Computed values

Compound	System	Functional	Mass-weighted displacement ΔQ between charge states 0 and -1 [amu^½ Å]	Largest atom displacement on changing charge state, 0/-1 [angstrom]
4H-SiC	fluorine on the carbon site neighboring a carbon vacancy (F_C–V_C), C(k) and C(k) sites, total magnetization 1 μ_B (q = 0) and 0 μ_B (q = -1)	DD-r²SCAN	4.92	0.82